Simulation summary

Crystal  Symmetry  Theory  Enthalpy of formation [eV/atom]
orthorhombic Sn₄SSe₃  #74  DFT-LDA  -0.45